Calculated properties

Formula	Case	Theory	Remark	Result
the reaction Ru(dmbd)(CO)3* → Ru(dmbd)(CO)2* + CO* on Ru(10-15)	dmbd: 2,3-dimethylbutadiene	harmonic transition-state theory on optB88-vdW//rev-vdW-DF2	the same calculation in rev-vdW-DF2 missed its lab check on barriers; it probably has a faster way to split	log10 of the forward rate constant in s⁻¹ (200 °C) 10.5; log10 of the forward rate constant in s⁻¹ (300 °C) 11.0; log10 of the forward rate constant in s⁻¹ (400 °C) 11.3; log10 of the reaction probability per collision from the gas (300 °C) 0.0
reaction MoCp(CO)2(NO)* + O* → MoCp(CO)(NO)* + CO2* on Mo(111)	-	harmonic transition-state theory on r2SCAN+rVV10//rev-vdW-DF2	the same calculation in rev-vdW-DF2 missed its lab check on barriers; a much lower path may exist; only an estimate, as no saddle converged	log10 of the forward rate constant in s⁻¹ (200 °C, per site at unit coverages) -17.4; log10 of the forward rate constant in s⁻¹ (300 °C, per site at unit coverages) -12.2; log10 of the forward rate constant in s⁻¹ (400 °C, per site at unit coverages) -8.5; log10 of the backward rate constant in s⁻¹ (300 °C, per site at unit coverages) -8.5